First-principles data

PtZn2Ge (P6_3/mmc, No. 194) (+1.5% biaxial strain parallel to (0001)) was studied in r²SCAN, where its electronic DOS in a window of about ±0.2 eV centered on the Fermi energy equals 0.159 states/eV per atom, its elastic strain energy equals 7.102 meV atom⁻¹ and its average in-plane stress (tensile positive) equals 4.641 GPa.
Within GW (G0W0 from r2SCAN), ordered Ga0.2Al0.8N (I-4, No. 82) (uniaxial ε_[110] = +3%, ε_⊥ = 0) is found to have a computed band gap of 4.63 eV.
Within GGA-PBEsol, Ru6CoAu (Pm-3, No. 200) (at the lattice parameters of Ru6CoCu) is found to have an optical reflectance for 589 nm light of 74.12 %, a n(589 nm) of 2.458, an extinction coefficient k at 589 nm of 5.103, a n(193 nm) of 0.833 and an extinction coefficient k at 193 nm of 2.238.
Y3GaO6 (Cmc21) (at 2.5 GPa) was studied in GGA-PBEsol, where its strong-absorption onset (α = 10 μm⁻¹) equals 4.780 eV, its optical reflectance for 589 nm light equals 13.09 %, its n(589 nm) equals 2.134, its extinction coefficient k at 589 nm equals 0.000, its n(193 nm) equals 2.615 and its extinction coefficient k at 193 nm equals 0.735.